Co2Si3 in P-3m1, (0001) surface, 4.6 Å film; r2SCAN (remark: doubtful: a missing or small moment may come from starting with too little spin, or none); density of states within about 0.2 eV of the Fermi level: 0.672 states/eV per atom
orthorhombic Au8Ag3Ga2(110) surface in #65, 7.0 Å slab; r2SCAN (remark: doubtful); density of states within about 0.2 eV of the Fermi level: 0.248 states/eV per atom
monoclinic TiVSi4(001) surface in #12, 14.2 Å slab; r2SCAN; density of states within about 0.2 eV of the Fermi level: 0.395 states/eV per atom
hexagonal HfZrB4(11-20) surface in #191, 7.9 Å slab; optB88-vdW; density of states within about 0.2 eV of the Fermi level: 0.450 states/eV per atom
tetragonal Ir5CuAl4 in #123; LDA; density of states within about 0.2 eV of the Fermi level: 0.275 states/eV per atom
rhombohedral Pb2TaRuO6 in #148; r2SCAN; density of states within about 0.2 eV of the Fermi level: 0.334 states/eV per atom; spin polarisation near the Fermi level: -99.91 %; largest spin moment on one atom: 0.680 μB
trigonal In2Sn7(10-10) surface in #162, 14.8 Å slab; r2SCAN; density of states within about 0.2 eV of the Fermi level: 0.456 states/eV per atom
BaPtPdIn2 in P4/nmm, (100) surface, 7.1 Å film; WC (remark: doubtful: the cells may differ in a second way, such as a distortion that only some of them made, so their differences needn't come from the stated change); density of states within about 0.2 eV of the Fermi level: 0.434 states/eV per atom